Computed values

CaN2Cl2 in C2/m, +0.8% biaxial strain in the (001) plane; HSE06+D3; V/N: 26.8 Å^3/atom
Rb₂LiYI₆ in Fm3̄m; N12; V/N: 41.8 Å^3/atom